First-principles data

an O vacancy in amorphous In-Ga-Zn oxide (In:Ga:Zn = 3:1:2), 168-atom sample no. 3
functional: DFT-r2SCAN
remark: a learned potential made the glass; not checked against measurements; corrected for the glass's own relaxation
migration energy for long-range transport measured from the global-minimum site, charge state +2: 1.35 eV

oxygen vacancy in low-density amorphous InGaZnO4 (4.75 g/cm³), N = 168 atoms, sample 8
functional: DFT-HSE06
remark: a learned potential made the glass; not checked against measurements; corrected for the glass's own relaxation; a lower path may be missing
migration energy for long-range transport measured from the global-minimum site, charge state +2: 1.55 eV

hydrogen interstitial (H_i) in amorphous In-Ga oxide with In:Ga = 1:1, N = 180 atoms, sample 8
functional: DFT-HSE06
remark: a learned potential made the glass; the activation energy is too high, to judge by measurements
migration energy for long-range transport measured from the global-minimum site, charge state +1: 1.61 eV

hydrogen interstitial (H_i) in amorphous In-Zn oxide with In:Zn = 2:1, average of all samples
functional: DFT-HSE06
remark: a learned potential made the glass; the activation energy is too high, to judge by measurements
migration energy for long-range transport measured from the global-minimum site, charge state +1: 1.39 eV

interstitial H in a non-crystalline In-Ga-Zn mixed oxide (In:Ga:Zn = 2:1:1 by moles of metal), N = 171 atoms, sample 2
functional: DFT-HSE06
remark: a learned potential made the glass; the activation energy is too high, to judge by measurements
migration energy for long-range transport measured from the global-minimum site, charge state +1: 1.22 eV

an O vacancy in amorphous In-Ga-Zn oxide (In:Ga:Zn = 1:1:4), 156-atom sample no. 4
functional: HSE06 (relaxed in HSE06)
remark: a learned potential made the glass; not checked against measurements; the highest saddle's energy is only estimated
migration energy for long-range transport measured from the global-minimum site, charge state +2: 1.61 eV

oxygen vacancy in amorphous In–Ga–Zn–O (In:Ga:Zn = 3:2:1), N = 174 atoms, sample 6
functional: DFT-r2SCAN
remark: a learned potential made the glass; not checked against measurements
migration energy for long-range transport measured from the global-minimum site, charge state +2: 1.30 eV

hydrogen interstitial (H_i) in amorphous In-Zn oxide with In:Zn = 1:1, N = 162 atoms, sample 7
functional: DFT-r2SCAN
remark: a learned potential made the glass; the activation energy is too high, to judge by measurements
migration energy for long-range transport measured from the global-minimum site, charge state +1: 1.16 eV

oxygen vacancy in amorphous In–Ga–Zn–O (In:Ga:Zn = 1:3:2), N = 168 atoms, sample 7
functional: HISS
remark: a learned potential made the glass; not checked against measurements
migration energy for long-range transport measured from the global-minimum site, charge state +2: 1.47 eV

oxygen vacancy in amorphous In–Ga–Zn–O (In:Ga:Zn = 4:1:1), N = 174 atoms, sample 2
functional: HISS
remark: a learned potential made the glass; not checked against measurements; corrected for the glass's own relaxation
migration energy for long-range transport measured from the global-minimum site, charge state +2: 1.65 eV

oxygen vacancy in amorphous In–Ga–Zn–O (In:Ga:Zn = 10:1:1), N = 177 atoms, sample 2
functional: HSE06 (relaxed in HSE06)
remark: a learned potential made the glass; not checked against measurements
migration energy for long-range transport measured from the global-minimum site, charge state +2: 1.30 eV

oxygen vacancy in amorphous mixed In–Zn oxide, metal ratio In:Zn = 1:2, N = 156 atoms, sample 6
functional: HISS
remark: a learned potential made the glass; not checked against measurements; the highest saddle's energy is only estimated
migration energy for long-range transport measured from the global-minimum site, charge state +2: 1.64 eV

hydrogen interstitial (H_i) in amorphous Ga-Zn oxide with Ga:Zn = 1:5, average of all samples
functional: DD-PBE0
remark: a learned potential made the glass; the activation energy is too high, to judge by measurements
migration energy for long-range transport measured from the global-minimum site, charge state +1: 1.32 eV

oxygen vacancy in amorphous mixed In–Zn oxide, metal ratio In:Zn = 5:1, N = 174 atoms, sample 2
functional: DD-PBE0
remark: a learned potential made the glass; not checked against measurements
migration energy for long-range transport measured from the global-minimum site, charge state +2: 0.93 eV

interstitial H in amorphous In-Ga oxide (In:Ga = 1:2), 180-atom sample no. 3
functional: HSE06 (relaxed in HSE06)
remark: a learned potential made the glass; the activation energy is too high, to judge by measurements
migration energy for long-range transport measured from the global-minimum site, charge state +1: 1.16 eV

oxygen vacancy in amorphous In–Ga–Zn–O (In:Ga:Zn = 1:3:6), N = 154 atoms, sample 7
functional: DFT-HSE06
remark: a learned potential made the glass; not checked against measurements
migration energy for long-range transport measured from the global-minimum site, charge state +2: 1.88 eV